DFT results

Formula  Case  Theory  Remark  Log10 of the backward rate constant in s⁻¹ (300 °C, per site at unit coverages)
decomposition of surface-bound Rh(cyclo-C(CH2)CHCHCHCH) to adsorbed Rh and adsorbed cyclo-C(CH2)CHCHCHCH on rhodium (100)  -  harmonic transition-state theory on r²SCAN+rVV10//rev-vdW-DF2  the same calculation in rev-vdW-DF2 missed its lab check on barriers  6.6
the reaction Ru(acac)3* + O* → Ru(acac)2* + CH3C(O)2CHC(CH3)O* on Ru(10-11)  acac: acetylacetonate  harmonic transition-state theory on rev-vdW-DF2  this method missed its lab check on barriers; the saddle is only one stage's, and another may be higher; the barrier may be far too high, as the path may not begin at the reactant's lowest pose; DFT didn't follow the whole path  -1.9